First-principles data

Q: What does rev-vdW-DF2 give for a nickel dopant on a copper site in CuSiO3 (P2_1/m) (1 in every 6 substituted) (remark: not the ground state)?
A: The net spin magnetisation per cell is 5 μB and the largest local spin magnetic moment μ_spin is 0.627 μB.

Q: What does DFT-PBEsol give for a bismuth dopant on a mercury site in stannite Cu2HgSiTe4 (I-42m) (1 in every 5 substituted) (remark: doubtful)?
A: The substitutional energy is 1.07 eV.

Q: What does hybrid DFT (HSE06) give for a neutral niobium monovacancy (site 1 of 3) in Nb5Ru (P4/mmm) (supercell size: 24 atoms)?
A: The electronic DOS in a window of about ±0.4 eV centered on the Fermi energy is 0.629 states/eV per atom.

Q: What does DFT-PBEsol give for CaSnS2 (P4/mmm)?
A: The K_0 is 62 GPa.

Task: estimate the DFT (r2SCAN) result for a neutral magnesium-on-platinum antisite in MgPt2Ga (P4/mmm) (supercell size: 32 atoms).
Answer: electronic DOS in a window of about ±0.4 eV centered on the Fermi energy 0.279 states/eV per atom

Q: What does DFT (r2SCAN) give for the (101) surface plane of Y5Zn (P4/mmm) (10.2 Å thick)?
A: The E_vac − E_F is 3.03 eV.

Task: estimate the DFT-PBEsol result for the (10-11) surface plane of La4Ga2Al (R-3m) (4.4 Å thick).
Answer: E_vac − E_F 2.50 eV

Q: What does DFT-PBEsol give for the (010) surface of Cs2CdAsH (P21/m) (6.7 Å film)?
A: The theoretical electronic band gap is 0.76 eV.

Q: What does r2SCAN+D3(BJ) give for a selenium dopant on an iodine site (site 3 of 3) in LuSbI6 (C2) (1 in every 24 substituted)?
A: The substitutional energy is 1.74 eV.

Task: estimate the hybrid DFT (HSE06) result for Ca3SnGe5P6 (Cm).
Answer: electronic DOS in a window of about ±0.4 eV centered on the Fermi energy 0.073 states/eV per atom

Q: What does hybrid DFT (HSE06) give for the (110) surface of ScTa4Fe5 (P4/mmm) (4.3 Å film)?
A: The theoretical electronic band gap is 0.00 eV.

Task: estimate the DFT (LDA) result for a free-standing 2D crystal of Pt2Se3Te.
Answer: CBM depth below vacuum 5.02 eV